{"formula": "V8CN", "sg": "#123", "case": "at 6 GPa", "xc": "LDA", "average DOS within approximately ±0.2 eV of the Fermi level [states/eV per atom]": 1.179}
{"formula": "InGa3P3As", "sg": "#8", "xc": "LDA", "cell volume per atom [Å^3/atom]": 21.6}
{"formula": "tungsten diselenide", "case": "2D sheet, in the unit cell of TiSe2", "xc": "rev-vdW-DF2", "average DOS within approximately ±0.2 eV of the Fermi level [states/eV per atom]": 0.406}
{"formula": "Fe3CoPt3Ni5", "sg": "#25", "case": "under biaxial strain of +2% in the (001) plane", "xc": "PBE", "average DOS within approximately ±0.4 eV of the Fermi level [states/eV per atom]": 0.820, "spin polarisation near the Fermi level [%]": -54.86, "maximum local spin moment [μ_B]": 3.059}
{"formula": "TiSiN2O", "sg": "#9", "case": "+1% uniaxial strain parallel to [001]", "xc": "PBEsol", "cell volume per atom [Å^3/atom]": 14.2}
{"formula": "LiSbS2", "sg": "#47", "case": "at 4 GPa", "xc": "LDA", "average DOS within approximately ±0.2 eV of the Fermi level [states/eV per atom]": 0.363, "mean Fermi speed [10⁵ m/s]": 5.415}
{"formula": "Ni6PSn2", "sg": "#189", "case": "in the unit cell of Ni6BSn2", "xc": "r2SCAN", "electronic DOS g(E_F) [states/eV per atom]": 0.222}
{"formula": "GeSnO4", "sg": "#65", "xc": "PBE", "orientationally averaged effective hole mass (harmonic average) [m₀]": 1.409, "Voigt–Reuss–Hill shear modulus [GPa]": 102.1, "VRH Young's modulus [GPa]": 260.8, "isotropic Poisson ratio (VRH)": 0.277, "speed of sound (longitudinal, polycrystalline) [km/s]": 7.212}
{"formula": "Pt4CoAl3", "sg": "P3m1", "xc": "PBE", "average DOS within approximately ±0.2 eV of the Fermi level [states/eV per atom]": 0.625, "spin polarisation near the Fermi level [%]": -25.28, "maximum local spin moment [μ_B]": 1.250}
{"formula": "Na2BaNBr", "sg": "#123", "xc": "PET-OMat-S (machine-learned potential)", "remark": "without LO-TO splitting", "highest Γ-point phonon frequency [cm-1]": 315}
{"formula": "InAl2P3", "sg": "P3m1", "case": "-1% uniaxial strain along [1-100]", "xc": "PBE", "ε(0)": 11.5}
{"formula": "Na2KAlF6", "sg": "#225", "xc": "PBE+U", "computed band gap E_g [eV]": 5.34}
{"formula": "MgZn3O4", "sg": "#156", "xc": "PBE", "formation energy per atom [eV atom⁻¹]": -1.88}
{"formula": "Ba2BiPbS6", "sg": "C2/m", "xc": "PBE", "average DOS within approximately ±0.2 eV of the Fermi level [states/eV per atom]": 0.512}
{"formula": "Si3Sn", "sg": "#115", "xc": "GFN1-xTB (tight binding)", "K_0 [GPa]": 80}
{"formula": "MgSnP2", "sg": "#160", "xc": "HSE06", "computed minimum direct band gap [eV]": 0.441}
{"formula": "WVS2Se2", "sg": "#156", "case": "in the unit cell of WMoS2Se2", "xc": "PBE+D3(BJ)", "average nearest-neighbor distance [Å]": 2.419, "average distance from the V site to its 6 nearest neighbors [Å]": 2.412}
{"formula": "Ho3Ni6Ga2", "sg": "#229", "xc": "PBE", "formation energy per atom [eV atom⁻¹]": -0.56}
{"formula": "MoReS2Se2", "sg": "#156", "xc": "r2SCAN+rVV10", "electronic DOS g(E_F) [states/eV per atom]": 0.506}
{"formula": "NbMo", "sg": "R-3m", "xc": "SCAN", "remark": "doubtful: it includes the strain energy of another functional's geometry", "formation energy per atom [eV atom⁻¹]": 0.28}
{"formula": "LiAsSe2", "sg": "#166", "xc": "r2SCAN", "remark": "doubtful", "orientationally averaged effective hole mass (harmonic average) [m₀]": 0.340}
{"formula": "Mn2Pd3Sn", "sg": "#164", "xc": "PBE", "formation energy per atom [eV atom⁻¹]": -0.31}
{"formula": "Hf3SnO8", "sg": "#47", "xc": "PBEsol", "formation energy per atom [eV atom⁻¹]": -3.09}
{"formula": "Cd4Te3Se", "sg": "#215", "case": "strained +5.4% in shear between [001] and [110]", "xc": "mBJ", "orientationally averaged effective hole mass (harmonic average) [m₀]": 0.338}
{"formula": "Zn4Te2SSe", "sg": "#38", "case": "at 2 GPa", "xc": "PBE+D4+SOC", "electron band mass [m₀]": 0.12}
{"formula": "HfSnO4", "sg": "#11", "xc": "rev-vdW-DF2", "remark": "doubtful", "orientationally averaged effective hole mass (harmonic average) [m₀]": 2.119}
{"formula": "CrSi2", "sg": "P6422", "case": "-2.4% uniaxial strain along [0001]", "xc": "PBEsol", "frequency of the lowest Γ-point optical mode (negative values denote imaginary frequencies) [cm-1]": 204.8}
{"formula": "Ti2SiGeO8", "sg": "#71", "case": "under biaxial strain of +0.5% in the (001) plane", "xc": "PBEsol", "cell volume per atom [Å^3/atom]": 9.6}
{"formula": "TiMn2", "sg": "#194", "case": "in the unit cell of HfMn2", "xc": "r2SCAN", "average DOS within approximately ±0.4 eV of the Fermi level [states/eV per atom]": 1.266}
{"formula": "Ga2AlPAs2", "sg": "#119", "case": "under biaxial strain of +3% in the (001) plane", "xc": "GFN1-xTB (tight binding)", "strain energy per atom [meV per atom]": 10.04, "average in-plane stress (tensile positive) [GPa]": 2.283}
{"formula": "SnGeSi2O8", "sg": "#12", "xc": "GW (G0W0 from PBE)", "computed band gap E_g [eV]": 4.77}
{"formula": "TaGe", "sg": "#194", "xc": "PBEsol", "frequency of the lowest Γ-point optical mode (negative values denote imaginary frequencies) [cm-1]": 35.68}